Calculated properties

SevenNet-l3i5 (machine-learned potential) run on monoclinic Ba3Zn2P4 (C2/m, No. 12) finished: V/N = 26.4 A^3/atom